{"compound": "Al", "space_group": "Fm-3m, cubic", "system": "isolated [111] wire in vacuum, 1.27 nm in diameter,, 55 atoms per unit cell", "method": "DFT (r2SCAN)", "mean bond-length relaxation (d_relaxed − d_ideal)/d_ideal from the ideal cut [%]": -0.7, "greatest width of the nanowire between atomic centres [Å]": 11.6}
{"compound": "Al3Ti", "space_group": "I4/mmm, tetragonal", "system": "isolated [100] wire in vacuum, 0.65 nm in diameter,, D022 structure, 8 atoms per repeat, as Al6Ti2", "method": "DFT (r2SCAN)", "remark": "magnetic here, unlike the bulk, perhaps spuriously", "mean bond-length relaxation (d_relaxed − d_ideal)/d_ideal from the ideal cut [%]": -3.1, "greatest width of the nanowire between atomic centres [Å]": 5.4}
{"compound": "Pd2Si", "space_group": "P-62m, hexagonal", "system": "isolated [0001] wire in vacuum, 0.45 nm in diameter,, modeled as a periodic Pd2Si2 cell of 4 atoms", "method": "DFT (r2SCAN)", "remark": "partly reconstructed from the ideal cut", "mean bond-length relaxation (d_relaxed − d_ideal)/d_ideal from the ideal cut [%]": 0.8, "greatest width of the nanowire between atomic centres [Å]": 3.1}
{"compound": "PtAl", "space_group": "P213, cubic", "system": "isolated [100] wire in vacuum, 1.2 nm in diameter,, modeled as a periodic Al19Pt19 cell of 38 atoms", "method": "DFT (r2SCAN)", "mean bond-length relaxation (d_relaxed − d_ideal)/d_ideal from the ideal cut [%]": -1.1, "greatest width of the nanowire between atomic centres [Å]": 11.2}